When tetragonal Pd2Zr3Hf (P4mm) is calculated with DFT-LDA, the density of states within about 0.2 eV of the Fermi level is 0.669 states/eV per atom.
We ran rMS-RPBEl on rhombohedral Ga4PSb3 (R3m) and found that its calculated band gap is 0.0 eV.
When orthorhombic SrBaO4 (Cmmm) (ε_biax = +1% in the (100) plane) is calculated with r2SCAN+D4, the calculated band gap is 3.1 eV.
We ran PET-OMat-S (machine-learned potential) on CrMoIr8 (P4/m) and found that its shear modulus (Hill average) is 193.9 GPa, its Young's modulus (Hill average) is 483.9 GPa, its elastic constant C11 is 552.2 GPa, its elastic constant C12 is 180.8 GPa, its elastic constant C13 is 230.0 GPa and its elastic constant C33 is 495.4 GPa.
When cubic RhAsTe (P213) (in the RhAsSe lattice) is calculated with GGA-PBEsol (remark: doubtful), the mean electronic relative permittivity is 22.04 and the long-wavelength refractive index (mean over directions) is 4.694.
When tetragonal Ga2KCsS4 (I422) is calculated with PET-OMAD-S (machine-learned potential), the bulk modulus is 28 GPa.
We ran r2SCAN+D3(BJ)-ATM on orthorhombic SnCs2BrI3 (Immm) (remark: without LO-TO splitting) and found that its top optical phonon is 96 cm⁻¹.
When tetragonal Zr2HfScN (P4/mmm) is calculated with MS2, the density of states within about 0.2 eV of the Fermi level is 0.937 states/eV per atom.
We ran r2SCAN meta-GGA on trigonal Zn8SeTe7 (P3m1) (ε_biax = -1% in the (10-10) plane) and found that its energy relative to the unstrained cell is 1.724 meV/atom and its mean in-plane stress, positive in tension is -1.002 GPa.
We ran PET-OMAD-S (machine-learned potential) on tetragonal HfCo2Si2 (I4/mmm) (pressure: 6 GPa) and found that its shear modulus (Hill average) is 112.7 GPa, its Young's modulus (Hill average) is 288.4 GPa, its elastic constant C11 is 326.2 GPa, its elastic constant C12 is 166.6 GPa, its elastic constant C13 is 153.2 GPa and its elastic constant C33 is 365.7 GPa.
When trigonal Sn2Ge5Si (P3m1) (-3% [0001] uniaxial strain) is calculated with PET-OMat-S (machine-learned potential), the volume is 26 Å³ per atom.
We ran GGA-PBEsol on LaAuOS (P4/nmm) (remark: without LO-TO splitting) and found that its top optical phonon is 441 cm⁻¹.